crystalline Pt on amorphous ZrO2 with 2 O/nm² between them | r2SCAN (remark: a learned potential made the glass) | work function of the metal surface exposed by separating the interface: 6.311 eV | unrelaxed work of separation: 1.872 J/m^2